DFT results

CsZrO$_{5}$H$_{5}$ [Cm] was studied in r2SCAN, where its volume equals 11.4 Å3/atom.
Within r2SCAN, MoI$_{2}$F$_{6}$ [Fmmm] is found to have a plasma energy (minimum over polarisation directions) of 0.32 eV, a fraction of incident solar radiation absorbed by a flat surface of 67 %, a plasmonic FOM (−Re ε/Im ε) at 633 nm of 0.00, an optical reflectivity at a wavelength of 633 nm of 34 % and a difference in reflectivity between polarization directions at a wavelength of 633 nm of 85 points.